[transition-state theory on rev-vdW-DF2//r2SCAN+rVV10] amorphous HfO2 with 6.7×10¹⁴ OH/cm², reaction Hf(NMe2)4 → HfC8H24N4(H)* (in which the surface's O-H bond parts, with what it took from the surface in brackets; Hf(NMe2)4 = tetrakis(dimethylamido)hafnium) at a full inhibitor layer of phenylphosphonic acid (bound by PhPO3H2 + OH* → PC6H5O3* + H* + H2O; 3.3 per nm²), 1.19 nm² cell, gas at 10 Pa (remark: not checked against measurements; one patch of a glass that a learned potential made; with estimated vibrations): log10 of the rate constant from the adsorbed state in s⁻¹ at 250 °C = -2.8